Simulation summary

The reaction Sn* + 4 F* + 4 Hhfac(g) → Sn vacancy + Sn(hfac)4(g) + 4 HF(g) at a top Sn atom (originally bonded to 5 O and 1 F) on rutile SnO2(110) fluorinated to a coverage of 9.3 F atoms/nm² (1.29 nm² cell) was studied in HSE06-D3(BJ)//r2SCAN+rVV10 (remark: r2SCAN+rVV10 missed its lab check on which materials etch; sensitive to the slab's thickness; the last uptake includes an O atom's return to its site), where its energy change of the overall reaction per etched atom equals 5.64 eV.
the gas-phase reaction Te(SiH3)Cl → TeCl + SiH3 was studied in PBE0-D3(BJ), where its reactant Te-Si distance to the leaving group equals 2.498 Å, its overall Wiberg-Mayer bond order between the leaving ligand and the rest of the complex equals 1.02, its relaxed force constant of the cleaved bond, before cleavage equals 161 N/m, its Σq_Bader over the atoms of the leaving ligand, reactant state equals 0.49 e and its unrelaxed electronic dissociation energy equals 277 kJ/mol.
the gas-phase dissociation SiMe3(NC4H8) → SiMe3 + NC4H8 (ligand: pyrrolidino) was studied in PBE0-D3(BJ)//ωB97X-D3(BJ) (remark: not checked against measurements), where its dissociation energy at 0 K equals 3.81 eV.
A C atom (bonded to 3 H and C; one of 2 alike) of intact adsorbed HNEt2 on clean NiSi(010) (Pnma setting, b the shortest axis) (coverage 0.89 per nm²) was studied in r2SCAN+rVV10 (remark: the thin slab distorts; the surface is metastable, as it has a lower form), where its smallest bond length d(C–H) equals 1.09 Å, its longest C–H bond equals 1.10 Å, its interatomic distance between bonded C atoms equals 1.51 Å and its Δz above the uppermost heavy atom of the adsorbate-free surface equals 3.2 Å.
monoclinic (P21/c) HfO2 with La on 12.5% of the cation sites, Ce on 6.25% of the cation sites and compensating vacancies on 3.12% of the O sites (stress-free, one quasi-random Hf26La4Ce2O62 cell) was studied in r²SCAN (remark: not checked against measurements), where its orientationally averaged ε_∞ equals 4.65.
Within r2SCAN-D4/SMD//B3LYP-D4, the transformation of HF plus SiH(OH)(SiH3)(OSiH3) into SiF(OH)(SiH3)(OSiH3) plus H2 under aqueous conditions (undissociated molecules at 1 mol/L in pure water, no explicit solvent) (remark: checked against only a few measurements; the continuum hydrates HF too weakly) is found to have a free energy of reaction ΔG_r (T = 25 °C) of -134.1 kJ/mol.
Within rev-vdW-DF2//r2SCAN+rVV10, the reaction Si3H8(g) → Si3H7* + H* (dissociative adsorption) at two bonded surface atoms (bare Si and bare Si) on Si(110) with all other surface sites terminated by H (1.25 nm² cell) (remark: r2SCAN+rVV10 missed its lab check on barriers) is found to have an intrinsic activation energy (adsorbed state to transition state) of 0.45 eV, a saddle-point energy relative to the reactant asymptote of -0.22 eV, a reverse barrier of 2.12 eV and an overall E_a (max. rise from any state to a later state) of 0.45 eV.
Within r²SCAN, H_i in a-In-Ga-O (In:Ga = 3:1) (charge +1, as a hydroxyl whose O is bonded to In at 2.13 Å, Ga at 2.20 Å, In at 2.25 Å, with the next O 2.32 Å from H) (remark: a learned potential made the glass; this method's wavenumbers just missed their lab check) is found to have an O-H stretching frequency in the harmonic approximation of 3632 cm⁻¹, a d_O-H of 0.972 Å and a Bader atomic charge of H of 0.62 e.
1-methoxy-2-methyl-2-propanol adsorbed on α-cristobalite SiO2(101) with 4.9 single silanols per nm² (coverage 0.61 per nm², intact) was studied in r2SCAN+rVV10, where its total Bader charge summed over the adsorbate atoms, net of nuclear charge equals 0.05 e and its adsorption-induced vacuum level shift equals -0.49 eV.
Within B2GP-PLYP-D3(BJ)//ωB97X-D3(BJ), the gas-phase dissociative electron attachment e⁻ + SiH3(SMe) → SiH2(SMe)⁻ + H (remark: not checked against measurements) is found to have a thermochemical threshold at 0 K of 2.15 eV.
Within rev-vdW-DF2//r2SCAN+rVV10, H-covered Ir(111) at a coverage of 23.6 H atoms/nm², starting from the clean surface (0.76 nm² cell) (remark: r2SCAN+rVV10 missed its lab check on level shifts) is found to have an electronic work function of 4.82 eV and a work function shift with respect to the unmodified surface of -0.95 eV.
Within r²SCAN, Gd-substituted polar orthorhombic Hf0.5Zr0.5O2 with Gd on 6.25% of cation sites and 1.56% of the O sites vacant to compensate it ((111) film at +1% biaxial strain, one quasi-random Hf15Zr15Gd2O63 cell, uniform polarization reversal with oxygen crossing the cation planes, through Pbcm) (remark: the same calculation in r2SCAN+rVV10 missed its lab check; real films switch at far lower fields) is found to have an intrinsic E_c from the steepest slope of the path (forward) of 18.3 MV/cm and an intrinsic coercive field for backward switching, from the steepest slope of the energy path of 17.3 MV/cm.
The reaction Hf(CH3COO)3* + CH3COOH(g) → Hf(CH3COO)4* + H* (on O) at a top Hf atom (originally bonded to 6 O) on bare monoclinic HfO2(-111) (1.31 nm² cell) was studied in rev-vdW-DF2//r2SCAN+rVV10 (remark: not checked against measurements; a state may be metastable; crowded by its periodic images; the last uptake includes an O atom's return to its site), where its ligand-uptake reaction energy equals -0.58 eV.
Within ωB97M-V//ωB97X-D3(BJ), the gas-phase dissociation VOF⁺ → VO + F⁺ (remark: not checked against measurements) is found to have a dissociation energy at 0 K of 14.34 eV.
Within B3LYP-D4/C-PCM with no outer waters, [Cu(C4H2O4)(H2O)3] dissolved in water (square pyramidal, doublet, ligand bound by 2 carboxyl O; ligand, in any protonation state: maleate) is found to have a bond length r(O-H) at the H bearing the most positive charge of 0.972 Å, a zero-point vibrational energy of 350.3 kJ/mol and a copper coordination number (CN) of 5.
Within scalar-relativistic MP2, an isolated pair of neutral H and Xe atoms (lowest electronic state found, head-on collision, by centre-of-mass energy) (remark: not checked against measurements) is found to have a distance of closest approach at 1 eV of 1.870 Å, a distance of closest approach at 3 eV of 1.477 Å, a distance of closest approach at 10 eV of 1.113 Å, a distance of closest approach at 30 eV of 0.836 Å, a distance of closest approach at 100 eV of 0.567 Å and a distance of closest approach at 300 eV of 0.3681 Å.
The reaction FC6H4NH2 → C6H5FN* + H* (by N-H scission) on clean (110) facet of Mo (1.12 nm² cell) was studied in r2SCAN+rVV10, where its N–H separation at the saddle point for the bond that breaks equals 1.41 Å, its lower limit of the transition-state imaginary frequency equals 1376 cm⁻¹ and its zero-point correction to the activation energy measured from the separated reactants equals -0.29 eV.
Within RPBE on rescaled r2SCAN geometries, a free-standing (0001) slab, 0.42 nm thick, of VSi2 (vanadium silicide) (space group P6_222, No. 180) (2 atomic layers, 300 K, current along [11-20]) (remark: not checked against measurements) is found to have a Sharvin conductance per unit width with E_F shifted by -0.2 eV of 2.83 G₀/nm, a Sharvin conductance per unit width with E_F shifted by -0.1 eV of 1.98 G₀/nm, a Sharvin conductance per unit width with E_F shifted by +0.1 eV of 2.45 G₀/nm and a Sharvin conductance per unit width with E_F shifted by +0.2 eV of 2.93 G₀/nm.
gaseous GeF3(OH) (name: trifluoro(hydroxy)germane) was studied in binary-encounter-Bethe (BEB) theory on Hartree-Fock orbitals with an ωB97M-V threshold (remark: not checked against measurements), where its total ionisation cross section σ_ion for 15 eV electrons equals 0.0584 Å², its total ionisation cross section σ_ion for 20 eV electrons equals 0.571 Å², its total ionisation cross section σ_ion for 30 eV electrons equals 2.65 Å², its total ionisation cross section σ_ion for 50 eV electrons equals 5.02 Å², its total ionisation cross section σ_ion for 70 eV electrons equals 6.07 Å² and its total ionisation cross section σ_ion for 100 eV electrons equals 6.58 Å².
An O atom (bonded to 1 Ga and 3 Zn; 3.18 Å from the defect) at interstitial H (charge +1; as a hydroxyl; nearest metals Ga at 2.3 Å, Zn at 2.6 Å, In at 2.8 Å, In at 2.9 Å and In at 3.0 Å) in a-InGaZnO4 was studied in r²SCAN (remark: not checked against measurements; a learned potential made the glass; includes a lasting rearrangement of the glass; without the cell's charged background, about 0.2 eV higher per unit of positive charge; with the core hole its sign may differ), where its initial-state O 1s core-level binding energy shift relative to the O average in the defect-free film equals 0.23 eV and its ΔE_B(O 1s, initial state) with respect to the same site in the defect-free cell equals -0.55 eV.
the gas-phase dissociation SiH2Cl → SiH2 + Cl was studied in r2SCAN-D4//ωB97X-D3(BJ) (remark: not checked against measurements), where its dissociation energy at 0 K equals 4.04 eV.
Within B3LYP-D4/C-PCM, the fourth intermediate in the aqueous cleavage of the Hf-O bond of Hf(OH)3-OZr(OH)3 (a cluster model of doped or mixed HfO2) by H2O2 (keeping its O-O bond) (3 further explicit waters, etchant at 1 mol/L, a path on which the metal first binds the new group; at this point: with the bond whole and a new group other than water on the metal) is found to have a d(Hf–O) for the bond to the leaving group of 2.483 Å.
Within r²SCAN, O incorporated on the C sublattice in 4H-SiC (4H polytype, charge +2, on the C site with 4 Si at 1.88 to 1.90 Å, atom: Si with 3 C at 1.84 Å and 1 O at 2.00 Å, 2.0 Å from the defect) is found to have a ground-state partial charge on silicon from Bader analysis of 2.75 e and a defect-induced change in the Bader charge on silicon of 0.01 e.
the gas-phase ligand exchange Pt(MeCp)(CH3)3 + SiH2Cl2 → PtH(MeCp)(CH3)2 + SiHCl2CH3 was studied in transition-state theory with Eckart tunneling on PBE0-D3(BJ)//ωB97X-D3(BJ) (remark: not checked against measurements; part of the path wasn't followed, so the barrier may be higher), where its log₁₀[k_∞(100 °C)/(cm³ molec⁻¹ s⁻¹)] equals -35.0, its log₁₀[k_∞(200 °C)/(cm³ molec⁻¹ s⁻¹)] equals -31.0, its log₁₀[k_∞(300 °C)/(cm³ molec⁻¹ s⁻¹)] equals -28.4 and its log₁₀[k_∞(400 °C)/(cm³ molec⁻¹ s⁻¹)] equals -26.5.
Cr incorporated on the Ga sublattice in β-Ga2O3 (space group C2/m, No. 12) (charge +1, spin 1, on the Ga site with 6 O at a mean 2.00 Å, about Cs symmetry) was studied in HSE06, where its total chromium spin population equals 2.02 electrons, its total gallium spin population equals 0.03 electrons and its total oxygen spin population equals -0.05 electrons.
gaseous MoMe(CO) (name: carbonyl(methyl)molybdenum) was studied in ωB97M-V//ωB97X-D3(BJ) (remark: a ground state's spin is unsure), where its E(anion, optimized) − E(anion, neutral geometry) equals -0.04 eV.
Within rev-vdW-DF2//r2SCAN+rVV10, Sn(NMe2)4 adsorbed on chlorinated rutile TiO2(110), with 2.6 terminal Cl and 2.6 bridging Cl per nm² (coverage 0.87 per nm², intact) (remark: not checked against measurements; the gap nearly closes, so it's sensitive to the cell and method; depends on the slab's thickness; a bond of the surface opens) is found to have an E_ads (negative for stable adsorption) of -1.11 eV.
Within ωB97X-D3(BJ), the gas-phase reaction MoOCl4 + Si(OCH3)(OSiH3)3 → MoO(CH3O)Cl3 + SiCl(OSiH3)3 (second reactant: a molecular model of a methoxy group; surface modeled: silica) is found to have a Mo-O bond length in the first product (bond formed by the reaction) of 1.82 Å, a Mo–O Mayer bond order in the first product (new bond) of 1.12, a Hirshfeld partial charge on the Mo atom of the first product of 0.86 e, a r(Si–Cl) for the bond formed in the second product of 2.06 Å, a MBO of the newly formed Si–Cl bond in product 2 of 1.12 and a q(Si) (Hirshfeld, reaction site, second product) of 0.57 e.
Within r²SCAN, an H atom (of a hydroxyl; nearest O at 0.991 and 1.71 Å; its O has Zn at 1.94 Å (which has 4 O), Zn at 2.22 Å (5 O), In at 2.26 Å (6 O)) at interstitial H (charge +1; as a hydroxyl; nearest metals Zn at 2.2 Å, Zn at 2.3 Å, Zn at 2.4 Å, In at 2.8 Å and In at 2.9 Å) in amorphous InGaZnO_x (In/Ga/Zn molar ratio 5/1/6) (remark: such values missed their lab check, which had only other elements; a learned potential made the glass) is found to have a NQCC C_Q for ²H of 0.212 MHz and an asymmetry η_Q of the quadrupole coupling tensor of 0.07.
Within ωB97M-V//ωB97X-D3(BJ), the gas-phase ion-pair formation e⁻ + AlMe2(CH2Ph) → AlMe2⁺ + CH2Ph⁻ + e⁻ (remark: not checked against measurements) is found to have a thermochemical threshold at 0 K of 8.27 eV.
the post-reaction complex for the gas-phase ligand metathesis TiBr4 + AlH3 → TiHBr3 + AlH2Br (singlet) was studied in ωB97X-D3(BJ), where its Ti-Br internuclear distance for the bond broken in going from reactants to products equals 4.09 Å, its Ti-Br MBO (bond broken on reaction) equals 0.03, its Al-H internuclear distance for the bond broken in going from reactants to products equals 3.32 Å, its Al-H MBO (bond broken on reaction) equals 0.00, its Ti–H distance (bond formed in the reaction) equals 1.63 Å and its Mayer bond order of the Ti–H bond formed in the reaction equals 0.92.
An ordered monolayer of the alkyne C6H10 (R-C≡CH → RCC* + ½ H2, R = butyl) on clean Cu(100) single-crystal surface (3.94 molecules per nm², 1 per cell) was studied in r2SCAN+rVV10 on rev-vdW-DF2 geometries (remark: not checked against measurements), where its grafting energy per molecule from the vapour onto the ungrafted surface (favourable when negative) equals -1.69 eV and its substrate workfunction (WF) before SAM deposition equals 4.69 eV.